Computed values

We ran r²SCAN+rVV10 on Ac3PuRb3S8 in R-3m, rhombohedral and found that its me* is 19.00 mₑ.
When Pb(OH)Br in Pnma is calculated with DFT (r2SCAN), the H 1s orbital occupancy per atom is 0.3, the normalized first moment of the occupied H 1s projected density of states about the VBM is -5.72 eV, the Br 4p orbital occupancy per atom is 5.5 and the normalized first moment of the occupied Br 4p projected density of states about the VBM is -1.19 eV.
We ran DFT (r2SCAN) on AuSiU in P-6m2, hexagonal and found that its maximum spin moment within an atomic sphere is 2.53 Bohr magnetons.
We ran r²SCAN+U on CdCrF6Rb in Imma, orthorhombic and found that its calculated minimum direct band gap is 3.47 eV.